| formula | case | method | remark | result |
|---|---|---|---|---|
| A-type La2O3 | fluorine–zirconium defect pair (F_{O}–Zr_{La}), charge +1, spin 1/2, on the O site with 6 La at a mean 2.73 Å, about C1 symmetry, nucleus: O with 1 Zr at 2.16 Å and 3 La at 2.49 to 2.64 Å, 2.16 Å from the atom with the most spin | HSE06 | - | net p-electron spin within the atom's projector augmented-wave sphere 0.005 electrons |
| initially bare α-quartz SiO2(0001), closed by siloxane bridges, after replacing 1.4 O per nm² by S | reaction O(surface) + H2S(g) → S(surface) + H2O(g), 1.44 nm² surface cell | RPBE//r2SCAN+rVV10 | not checked against measurements | average ΔE of reaction over the coverage range from zero to the present coverage 1.63 eV; coverage-averaged reaction energy, 0.7 nm⁻² → this coverage 1.61 eV |